Compound & Case & Theory & Remark & ΔE_HOMO relative to the polar Pca2_1 phase, aligned at the anions [eV] & ΔEC relative to the polar Pca21 phase (aligned at the anions) [eV] \\
\hline
(Al, H)-codoped Hf₀.₅Zr₀.₅O₂ in the antipolar Pbca structure (3.12% cation and 1.56% anion substitution, respectively) & relaxed lattice parameters and positions (zero stress), one Zr₁₆Hf₁₅AlO₆₃H SQS, no configurational averaging & HSE06 on r2SCAN+rVV10 geometries & not checked against measurements & -0.07 & -0.20 \\
monoclinic (P21/c) ZrO₂ with La on 6.25% of cation sites and H on 3.12% of anion sites & relaxed lattice parameters and positions (zero stress), one Zr₃₀La₂O₆₂H₂ SQS, no configurational averaging & HSE06 on r2SCAN+rVV10 geometries & not checked against measurements & -0.04 & -0.11 \\
non-polar orthorhombic (Pbcn) ZrO2 with N on 3.12% of the anion sites and Cl on 3.12% of the anion sites & stress-free, Zr32O60N2Cl2 cell & HSE06 on r2SCAN+rVV10 geometries & not checked against measurements & -0.28 & 0.18 \\
antipolar orthorhombic (Pbca) Hf0.5Zr0.5O2 with Y on 12.5% of the cation sites and W on 6.25% of the cation sites & stress-free, one quasi-random Hf13Zr13Y4W2O64 cell & HSE06 on r2SCAN+rVV10 geometries & not checked against measurements & -0.07 & -0.07 \\
La/V co-doped orthorhombic Pbcn HfO₂ with 3.12% La and 3.12% V on the cation sites & relaxed lattice parameters and positions (zero stress), one Hf₃₀LaVO₆₄ SQS, no configurational averaging & HSE06 on r2SCAN+rVV10 geometries & not checked against measurements & -0.33 & 0.26 \\
antipolar Pbca HfO₂ with a cation-site Mg fraction of 3.12% and O-site vacancy fractions of 1.56% compensating plus 1.56% uncompensated & relaxed lattice parameters and positions (zero stress), one Hf₃₁MgO₆₂ SQS, no configurational averaging & HSE06 on r2SCAN+rVV10 geometries & not checked against measurements & -0.06 & -0.11 \\
ZrO₂ in the antipolar Pbca structure, dual-substituted on the cation sublattice with 6.25% Ca and 12.5% Ta & relaxed lattice parameters and positions (zero stress), one Zr₂₆Ta₄Ca₂O₆₄ SQS, no configurational averaging & HSE06 on r2SCAN+rVV10 geometries & not checked against measurements & 0.21 & -0.18 \\
Ho-doped monoclinic Hf₀.₅Zr₀.₅O₂ (P21/c) with Ho on 18.8% of cation sites and charge-compensating vacancies on 4.69% of O sites & relaxed lattice parameters and positions (zero stress), one Hf₁₃Zr₁₃Ho₆O₆₁ SQS, no configurational averaging & HSE06 on r2SCAN+rVV10 geometries & not checked against measurements; the polar phase is strongly distorted; a more distorted form of the stress-free polar phase is lower; 4f levels left out & -0.06 & -0.14 \\